| formula | symmetry | case | functional | remark | result | observed |
|---|---|---|---|---|---|---|
| PbZn2Te3 | Imm2 | - | LDA | - | mean electron mass 0.43 electron masses | - |
| Al2TeSe4 | I4/m | biaxially strained by +2% in the (001) plane, cell otherwise fixed | r2SCAN+D3(BJ) | - | computed smallest direct gap 2.092 eV | - |
| SrCa3Sb8 | Cm | - | AM05 | doubtful: it includes the strain energy of another functional's geometry | energy of formation -0.6 eV per atom | - |
| NaLiCdTiO4 | I-4 | - | SevenNet-l3i5+D3(BJ) (machine-learned potential) | - | bulk modulus 69 GPa | - |
| β-NaFeO2-type MgSiN2 | - | uniaxial strain ∥ [100]: -2.4% | vdW-DF-cx | - | computed band gap 4.4 eV | unstrained MgSiN2 (Pna21): band gap = 5.6 eV (X-ray emission and absorption) |
| CaMg6Y | P-6m2 | - | r2SCAN | - | volume 26 Å³ per atom | - |
| B3 BeS | - | uniaxial strain ∥ [001]: +2% | r2SCAN | - | volume 15 Å³ per atom | - |
| BaCuZnGa2 | I-4m2 | lattice fixed to that of BaAuZnGa2 | r2SCAN | - | resistivity times mean free path, ρλ (along c) 16.76 10⁻¹⁶ Ω m² | - |
| KAuI2 | P6_3/mmc | - | HSE06 | - | energy of formation -0.9 eV per atom | - |
| Mg2Zn3Al | R-3m | - | PET-OMAD-S (machine-learned potential) | - | volume 17 Å³ per atom | - |
| CsKCd2P2 | C2/m | - | PET-MAD-S 1.6 (machine-learned potential) | - | volume 30 Å³ per atom | - |
| Sr2H2O2ClBr | P3m1 | - | HSE06 | - | computed smallest direct gap 5.749 eV | - |
| Be2ZnCdTe4 | Pm | - | MACE-MPA-0 (machine-learned potential) | - | bulk modulus 51 GPa | - |
| BiCuHfS4 | Imma | - | PBEsol | - | bulk modulus 76 GPa | - |
| AgNCO | P2_1/m | biaxially strained by +2% in the (001) plane | LDA | - | energy relative to the unstrained cell 0.745 meV/atom; mean in-plane stress, positive in tension 0.613 GPa | - |
| Ba2Zn2SiSn | P-6m2 | - | vdW-DF | - | volume 32 Å³ per atom | - |
| HfZrWC2 | R3m | - | N12 | - | energy of formation -0.6 eV per atom | - |
| Sr2IrCoSi2 | P-4m2 | - | r2SCAN | - | lattice constant a 3.995 Å; lattice constant c 8.994 Å; density 5.582 g/cm³; mean distance to the nearest neighbour 2.621 Å | - |
| SrMgO2 | P4/nmm | on the lattice of BaMgO2 | HSE06 | - | computed smallest direct gap 4.346 eV | - |
| K3MgCuBiO6 | C2 | - | rev-vdW-DF2 | doubtful: it includes the strain energy of another functional's geometry | energy of formation -1.5 eV per atom | - |
| MoV2N | C2/m | - | PBEsol | - | resistivity at 300 K 25 μΩ cm | - |
| ordered InP0.8Sb0.2 | I-4 | - | GFN1-xTB (tight binding) | without LO-TO splitting | top optical phonon 346 cm⁻¹ | - |
| PbTiF6 | Fm-3m | - | PET-MAD-S 1.6 (machine-learned potential) | - | volume 20 Å³ per atom | - |
| RbLiZnS2 | C2/c | - | DD-PBE0 | - | computed band gap 4.5 eV | - |
| VRh | Pm-3m | - | r2SCAN | - | computed band gap 0.0 eV | - |
| Ga2AlAsSb2 | P3m1 | +0.75% uniaxial strain along [0001] | LAK | - | density of states within about 0.2 eV of the Fermi level 0.019 states/eV per atom | - |
| Mn2CoIn | P4mm | - | r2SCAN | without LO-TO splitting | top optical phonon 246 cm⁻¹ | - |
| Sr2H4SeS3 | Cm | uniaxial strain ∥ [001]: -1% | GW (G₀W₀@r2SCAN) | - | computed smallest direct gap 5.646 eV | - |
| Ca2Ir2AlSi | P4mm | - | TM | doubtful: it includes the strain energy of another functional's geometry | energy of formation -0.7 eV per atom | - |
| GeSn6C | P3m1 | - | PBEsol | without LO-TO splitting | top optical phonon 509 cm⁻¹ | - |
| CsRb2InBr2Cl2 | P2/m | - | r2SCAN | doubtful | hole mass (harmonic mean over directions) 2.203 m_e | - |
| Sn4CdS3Se2 | I4mm | - | vdW-DF-cx | - | computed band gap 0.0 eV | - |